DFT-LDA gives ScInGa2O6 (P-3m1, #164) (+4.5% shear deformation between [0001] and [1-100]) a calculated band gap Eg of 1.7 eV.
EAM (force field) gives CoCu3 (P4/mmm, #123) a mean atomic volume of 12 Å^3/atom.
PET-MAD-S 1.6 (machine-learned potential) gives In2GaP3 (P3m1, #156) (at the lattice parameters of In2GaAs3) a Voigt–Reuss–Hill shear modulus of 33.56 GPa, a VRH Young's modulus of 80.08 GPa, an elastic stiffness c11 of 90.72 GPa, an elastic stiffness c12 of 22.04 GPa, an elastic stiffness c13 of 15.44 GPa and an elastic stiffness c33 of 104.6 GPa.
r2SCAN meta-GGA gives HfNbCr2Mo4 (P4/mmm, #123) (ε_[001] = -1%, uniaxial) a mean atomic volume of 15 Å^3/atom.
GGA-PBE gives Pb3Ti2SnO9 (Cm) (+1.5% biaxial strain in the (001) plane) a directional harmonic mean hole mass ⟨1/mh*⟩⁻¹ of 0.716 m₀, an energy difference ΔE with respect to the unstrained lattice of 2.680 meV atom⁻¹ and an avg. in-plane stress (+ = tension) of 2.174 GPa.
r2SCAN meta-GGA predicts that HgZnSTe (P3m1, #156) ((0001) biaxial strain, ε = +1.5%) (remark: doubtful: the gap is so narrow that the bands may be crossed or inverted) has a calculated band gap Eg of 0.1 eV.
GGA-PBEsol predicts that YP2 (P6/mmm, #191) has a near-Fermi-level density of states (DOS, window half-width ≈ 0.2 eV) of 0.393 states/eV per atom and an average band velocity magnitude at EF of 9.210 10⁵ m/s.
In the lab, InPO4 (orthorhombic, Cmcm) shows a density of 4.828 g/cm³. GGA-PBEsol gives InPO4 (P3_121, #152) a D_calc of 4.135 g/cm3, an average nearest-neighbour interatomic distance of 1.629 Å, a cell length a of 4.981 Å, a c lattice constant of 11.77 Å and a mean bond length between the P site and its 4 nearest neighbours of 1.548 Å.
GGA-PBE predicts that Pb4S2SeTe (I-4m2) has an E_f of -0.5 eV/atom.
PET-OMAD-S (machine-learned potential) predicts that HfNbN2 (P-6m2, #187) has an incompressibility of 264 GPa.
HSE06 hybrid DFT predicts that Mg2GeSnO6 (Cc, #9) ((100) biaxial strain, ε = +1%) has a calculated band gap Eg of 3.8 eV.
GGA-PBE predicts that Ga3O4 (Fd-3m, #227) (ε_[001] = +0.8%, uniaxial) has a calculated band gap Eg of 0.0 eV.
WC predicts that α-cristobalite SiO2 (P4_12_12, #92) has a ΔE relative to C2221 of -9.60 meV atom⁻¹.
GGA-PBEsol gives CsAlO2 (Fd-3m) (remark: without LO-TO splitting) a maximum zone-center phonon frequency (no LO-TO splitting) of 901 1/cm.
PET-OMat-S (machine-learned potential) predicts that MoRu (P-6m2) has a mean atomic volume of 15 Å^3/atom.
rev-vdW-DF2 predicts that TaWS4 (P-6m2, #187) ((0001)-plane biaxial strain: +3%, cell clamped out of plane) has a near-Fermi-level density of states (DOS, window half-width ≈ 0.2 eV) of 0.440 states/eV per atom, an energy difference ΔE with respect to the unstrained lattice of 27.01 meV atom⁻¹ and an avg. in-plane stress (+ = tension) of 7.351 GPa.